Simulation summary

C6H4BaN2O5 (P-1, no. 2)
functional: r2SCAN+rVV10
minimum C–H interatomic distance: 1.08 Å
minimum O–N interatomic distance: 1.25 Å
minimum C–O interatomic distance: 1.26 Å
minimum C–N interatomic distance: 1.34 Å
minimum C–C interatomic distance: 1.39 Å
minimum Ba–O interatomic distance: 2.67 Å

PbH2F6 (C2/c, no. 15)
functional: r2SCAN+rVV10
minimum H–F interatomic distance: 0.97 Å
minimum Pb–F interatomic distance: 2.03 Å

ScNbRu2 (P4/mmm)
functional: DFT-r2SCAN
minimum Nb–Ru interatomic distance: 2.71 Å
minimum Sc–Ru interatomic distance: 2.79 Å

NiCu3Zn4 (P4/mmm)
functional: DFT-r2SCAN
minimum Ni–Zn interatomic distance: 2.48 Å
minimum Cu–Zn interatomic distance: 2.56 Å

C15H13Cl2CoN5S (P-1, no. 2)
functional: r2SCAN+rVV10
minimum Co–Cl interatomic distance: 2.22 Å

ZrCo6Si4 (P-6m2, no. 187)
functional: DFT-r2SCAN
minimum Co–Si interatomic distance: 2.25 Å
minimum Zr–Si interatomic distance: 2.84 Å

InTiF4 (C2/c, no. 15)
functional: r2SCAN+U
minimum Ti–F interatomic distance: 1.92 Å
minimum In–F interatomic distance: 2.47 Å

KYHgS3 (Cmcm, no. 63)
functional: r2SCAN+rVV10
minimum Hg–S interatomic distance: 2.45 Å
minimum Y–S interatomic distance: 2.78 Å
minimum K–S interatomic distance: 3.17 Å

Ca2MgCu4 (I4/mcm, no. 140)
functional: DFT-r2SCAN
minimum Cu–Cu interatomic distance: 2.36 Å
minimum Mg–Cu interatomic distance: 2.89 Å
minimum Ca–Cu interatomic distance: 2.93 Å

Sc4Cu2GaAl (R-3m)
functional: DFT-r2SCAN
minimum Sc–Cu interatomic distance: 2.75 Å
minimum Sc–Ga interatomic distance: 2.83 Å
minimum Sc–Al interatomic distance: 2.88 Å

WRu2Pt (P4/mmm, no. 123)
functional: DFT-r2SCAN
minimum Ru–Pt interatomic distance: 2.71 Å
minimum W–Ru interatomic distance: 2.71 Å

Co4B3 (C2/c, no. 15)
functional: DFT-r2SCAN
minimum B–B interatomic distance: 1.85 Å
minimum Co–B interatomic distance: 1.98 Å

Pu4AsBr5 (C2/m, no. 12)
functional: r2SCAN+rVV10
minimum Pu–As interatomic distance: 2.87 Å
minimum Pu–Br interatomic distance: 2.92 Å

SnS2 (tin disulfide) (R-3m, no. 166)
functional: r2SCAN+rVV10
minimum Sn–S interatomic distance: 2.57 Å

Pd5PtBi2 (Pbam, no. 55)
functional: DFT-r2SCAN
minimum Pd–Bi interatomic distance: 2.89 Å
minimum Pd–Pt interatomic distance: 2.89 Å

C18H14N2O4Zn (C2/c, no. 15)
functional: r2SCAN+rVV10
minimum H–C interatomic distance: 1.08 Å
minimum C–O interatomic distance: 1.24 Å
minimum N–C interatomic distance: 1.34 Å
minimum C–C interatomic distance: 1.38 Å
minimum Zn–O interatomic distance: 1.95 Å

CaAg2Au9 (R-3m, no. 166)
functional: DFT-r2SCAN
minimum Au–Au interatomic distance: 2.72 Å
minimum Ag–Au interatomic distance: 3.03 Å
minimum Ca–Au interatomic distance: 3.18 Å

ZnH2C4O4 (C2/c, no. 15)
functional: DFT-r2SCAN
minimum H–C interatomic distance: 1.08 Å
minimum C–O interatomic distance: 1.26 Å
minimum Zn–O interatomic distance: 1.94 Å

RhPt6Ge (Fmmm, no. 69)
functional: DFT-r2SCAN
minimum Pt–Ge interatomic distance: 2.72 Å
minimum Pt–Pt interatomic distance: 2.72 Å
minimum Rh–Pt interatomic distance: 2.72 Å

SrRh6GeAs3 (P-6m2, no. 187)
functional: DFT-r2SCAN
minimum Rh–As interatomic distance: 2.47 Å
minimum Rh–Ge interatomic distance: 2.52 Å
minimum Sr–As interatomic distance: 3.07 Å

Fr2PtSe2 (Immm, no. 71)
functional: r2SCAN+rVV10
minimum Pt–Se interatomic distance: 2.50 Å
minimum Fr–Se interatomic distance: 3.68 Å

PbRuTeO6 (P312)
functional: DFT-r2SCAN
minimum Te–O interatomic distance: 1.95 Å
minimum Ru–O interatomic distance: 1.99 Å
minimum Pb–O interatomic distance: 2.56 Å

Zr2CuGa3 (Fmmm, no. 69)
functional: DFT-r2SCAN
minimum Cu–Ga interatomic distance: 2.38 Å
minimum Zr–Ga interatomic distance: 2.92 Å

Ti4Sn2N (I4/mmm, no. 139)
functional: DFT-r2SCAN
minimum Ti–N interatomic distance: 2.05 Å
minimum Ti–Sn interatomic distance: 2.86 Å